monoclinic HfO2 (P21/c), Mn on Hf's site, charge 0, spin 3/2, about C1 symmetry, nucleus: Hf with 7 O at 2.04 to 2.22 Å, 3.1 Å from the atom with the most spin / PBEsol on HSE06 geometries (remark: hardly checked against measurements for such a metal; the isotropic part lacks core polarization) / ¹⁷⁷Hf isotropic hyperfine parameter a_iso: 9.77 MHz / ¹⁷⁷Hf anisotropic hyperfine parameter b (A∥ = a + 2b): 0.67 MHz